- BaCaZn intermetallic [No. 12], (010) surface, thickness t = 8.9 Å: DFT-r2SCAN workfunction 2.47 eV
- MgPb₂SSe₂(010) slab [No. 44], thickness t = 8.8 Å: DFT-HSE06 calculated smallest valence-to-conduction band gap at the same k-point 1.651 eV
- Pt (platinum), (101̄0)-oriented slab, approximately 10 Å thick, with Ag on the outermost Pt sites: mBEEF density of states within about 0.2 eV of the Fermi energy 0.731 states/eV per atom
- hexagonal GaTe [P63/mmc]: HSE06+D3(BJ) density of states within about 0.4 eV of the Fermi energy 0.006 states/eV per atom
- orthorhombic barium titanate, Ti-site Ir, 1 of 6 replaced: DFT-r2SCAN total spin magnetic moment of the cell 1 μB, maximum atom-resolved spin moment 0.489 μB
- Gd₂Sn₂O₇ (gadolinium stannate) [No. 227], Gd-site Zr, 1 of 8 replaced: DFT-PBEsol (remark: doubtful) total spin magnetic moment of the cell 48.13 μB, maximum atom-resolved spin moment 6.814 μB
- Ti₄V₃C₃N₄ [No. 160], vanadium-site Mn (site 3 of 3), with 11.1% manganese: DFT-PBEsol density of states within about 0.4 eV of the Fermi energy 0.483 states/eV per atom, spin polarization P close to the Fermi level 0.12 %, total spin magnetic moment of the cell 2.448 μB, maximum atom-resolved spin moment 2.240 μB
- Ta₂NbWRu₂ intermetallic [No. 65], (100) surface, thickness t = 8.9 Å: HISS density of states within about 0.2 eV of the Fermi energy 0.573 states/eV per atom
- Fe₃CoNi intermetallic, (112̄0)-oriented slab, approximately 7 Å thick, with Al on the outermost Fe sites: WC density of states within about 0.2 eV of the Fermi energy 0.987 states/eV per atom, spin polarization P close to the Fermi level -44.57 %, maximum atom-resolved spin moment 2.416 μB
- HgPb3Te4 [Pm-3m]: MS2 (remark: doubtful: the cell and its end members may not have kept one structure) energy relative to the composition-weighted average of PbTe and HgTe in their Fm3̄m forms 37.98 meV/atom
- yttrium tin sulfide (Y₅SnS₄) [No. 87], S-site Se, 1 of 12 replaced: DFT-PBEsol density of states within about 0.4 eV of the Fermi energy 0.386 states/eV per atom
- MgZn₄S₃Te₂(112̄0) slab [No. 160], thickness t = 4.0 Å: DFT-HSE06 calculated smallest valence-to-conduction band gap at the same k-point 3.801 eV
- TiMo3Se2Te6 [P3m1], neutral Se vacancy (next to 3 Mo), 36-atom cell, from the pure elements: rev-vdW-DF2 defect formation energy 3.20 eV
- NbVSi [Pnma], (001) surface, 3.9 Å film: DFT-r2SCAN surface energy γ 2.88 J/m²
- Nb₅Si₂P [No. 69], Si-site Ge, 1 of 8 replaced: AM05 (remark: doubtful: it includes the strain energy of another functional's geometry) energy of substitution 0.72 eV
- V13Mo3 [Amm2], neutral Mo vacancy (next to 3 Mo and 11 V), 32-atom cell, Mo-rich: SCAN+rVV10 (remark: doubtful: it includes the strain energy of another functional's geometry) defect formation energy 3.21 eV